Simulation summary

| Crystal | Case | Method | Remark | Result |
|---|---|---|---|---|
| bare In0.5Ga0.5As(110) | O atom (bonded to C, and to Ga of the surface; accepting an H bond from O) of intact adsorbed acetylacetone (enol), coverage 0.69 per nm² | r2SCAN ΔSCF on r2SCAN+rVV10 geometries | not checked against measurements; the alloy is an ordered stand-in | initial-state part of the O 1s shift (relative to O bonded to C in gaseous Hacac) 2.18 eV |
| hydroxylated (0001) surface of wurtzite ZnO with 5.6 bridging OH groups per nm² | O atom (in HO2; bonded to O, and to 2 Zn of the surface) of the adsorbed product of the step OH* + H2O2 → OOH* + H2O, areal coverage of 0.92 per square nanometer | r2SCAN ΔSCF on r2SCAN+rVV10 geometries | the slab has an unscreened polarization field; the slab's own field lowers the top's lines by roughly 0.2 eV against the substrate's; the product may have lower forms | O 1s initial-state shift vs. the substrate line 0.81 eV |
| bare MgO(100) | surface O atom (bonded to 5 Mg, and to Cl of the adsorbate; 0.2 Å above the adsorbate-free surface's top heavy atom) beside intact adsorbed ClF3, coverage 0.71 per nm² | r2SCAN ΔSCF on r2SCAN+rVV10 geometries | its lab check passed, but had no case like this; at best metastable, as a reacted form is lower | O 1s initial-state shift vs. the substrate line 1.97 eV |
| clean (-111)-oriented monoclinic HfO2 surface | O atom (bonded to C, and to Hf of the surface; O-C 1.17 Å, O-surface Hf 2.45 Å; one of 2 alike) of intact adsorbed dicobalt hexacarbonyl tert-butylacetylene, areal coverage of 0.76 per square nanometer | r2SCAN ΔSCF on r2SCAN+rVV10 geometries | not checked against measurements; at best metastable, as a reacted form is lower | initial-state part of the O 1s shift (relative to O bonded to C in gaseous CCTBA) 0.15 eV |